| Formula | System | Functional | Remark | Result |
|---|---|---|---|---|
| bare TiN(100) | reaction Mo(CO)6 → Mo(CO)5* + CO* at a full inhibitor layer of ethanol (bound by EtOH → C2H5O* + ½ H2; 6.7 per nm²), less one molecule per cell,, 1.78 nm² cell | r2SCAN+rVV10 | not checked against measurements; a product has no bond to the surface, and might desorb | ΔE<sub>r</sub> for forming the adsorbed products from the non-interacting reactants 0.51 eV |
| bare W(110) | H2O adsorbed on a full inhibitor layer of ethanethiol (bound by EtSH → C2H5S* + ½ H2; 6.1 per nm²), 1.48 nm² cell | r2SCAN+rVV10 | this method missed its lab check on layers' densities and losses | ΔE<sub>ads</sub> for the molecularly adsorbed state (negative = stable) -0.12 eV |
| bare amorphous HfO2 | reaction Mo(CO)6 → Mo(CO)5* + CO, 1.19 nm² cell | r2SCAN+rVV10 | one patch of a glass that a learned potential made | d(Mo–O) of the new bond in the product 2.21 Å |
| amorphous SiO<sub>2</sub> surface with an OH density of 4.1 nm⁻² | MoO2Cl2 adsorbed on a full inhibitor layer of (dimethylamino)dimethyl(3,3,3-trifluoropropyl)silane (bound by SiMe2(C2H4CF3)(NMe2) + H* → SiC5H10F3* + C2H7N; 2.1 per nm²), less one molecule per cell,, A = 1.45 nm² per cell | transition-state theory on r2SCAN+rVV10 | not checked against measurements; one patch of a glass that a learned potential made; the slab has a lower form; with estimated vibrations | Arrhenius activation energy of molecular desorption at 400 °C 0.77 eV; log10 of the frequency factor for molecular desorption in s⁻¹ at 400 °C 18.9; base-10 logarithm of the rate constant for desorption of the intact molecule in s⁻¹ at 250 °C 11.4; base-10 logarithm of the rate constant for desorption of the intact molecule in s⁻¹ at 400 °C 13.1 |
| Ru(0001) (clean surface) | reaction Ru(acac)2(CO)2 → Ru(acac)(CO)2* + acac* (Ru(acac)2(CO)2 = bis(acetylacetonato)dicarbonylruthenium) at a full inhibitor layer of butanethiol (bound by BuSH → C4H9S* + ½ H2; 5.7 per nm²), A = 1.57 nm² per cell | r2SCAN+rVV10 | not checked against measurements; a structure isn't fully relaxed; a surface atom is drawn up, over an unknown barrier; from a constrained structure, not a true saddle | transition-state energy relative to the separated reactants 7.16 eV; activation energy from the adsorbed state 7.77 eV; ΔE‡ shift of the TS level by the inhibitor (inhibited − uninhibited, best site on each) 10.65 eV |
| Mo(110) (clean surface) | reaction Mo(CO)6 → Mo(CO)5* + CO* at a full inhibitor layer of N,N-dimethylaniline (bound by PhNMe2 → C8H10N* + ½ H2; 2.0 per nm²), at a gas pressure of 10 Pa, in a 1.54 nm² simulation cell | transition-state theory on optB88-vdW//r2SCAN+rVV10 | not checked against measurements; from a constrained structure, not a true saddle; other bonds change too; with estimated vibrations | log10 of the reverse rate constant in s⁻¹ at 250 °C -6.9 |
| Cu(110) (clean surface) | tetrakis(dimethylamido)hafnium adsorbed on a full inhibitor layer of aniline (bound by aniline → C6H6N* + ½ H2; 3.7 per nm²), less one molecule per cell,, A = 1.08 nm² per cell | r2SCAN+rVV10 | - | closest approach of the molecule's N to any surface Cu atom 2.10 Å; shortest distance from the molecule's Hf to an inhibitor's N 2.41 Å; height of the precursor Hf atom above the topmost heavy atom of the undisturbed layer -1.4 Å; adsorbate net charge from Bader analysis 0.08 e |